Calculated properties

Crystal, Space group, Method, Shear modulus of elasticity [GPa], Young's modulus [GPa], Negative ratio of transverse to axial strain, Calculated density [g cm⁻³], Bulk modulus −V(∂P/∂V) [GPa], Universal anisotropy index (5G_V/GR + KV/KR − 6)
MgCu, Pm-3m, DFT-r2SCAN, 41.8, 106, 0.27, 4.81, 77.0, 2.3
SrRu4As12, Im-3, DFT-r2SCAN, 78.0, 195, 0.25, 7.38, 132, 0.01
Fe₅Co₃, I4/mmm, DFT-r2SCAN, 121, 303, 0.26, 8.31, 206, 0.35
Li2Sr6Cr2ON8, P-1, DFT-r2SCAN, 46.4, 117, 0.26, 4.48, 79.4, 0.61